Calculated properties

r2SCAN on HSE06 geometries predicts that an Os_Hf center in monoclinic HfO2 (space group #14) (charge -1, spin 1/2, about C1 symmetry, nucleus: Hf with 7 O at 2.03 to 2.26 Å, 3.33 Å from the atom with the most spin) (remark: hardly checked against measurements for such a metal; the isotropic part lacks core polarization) has an isotropic component of the ¹⁷⁷Hf hyperfine tensor of 13.5 MHz and a ¹⁷⁷Hf anisotropic hyperfine parameter b (A∥ = a + 2b) of 0.56 MHz.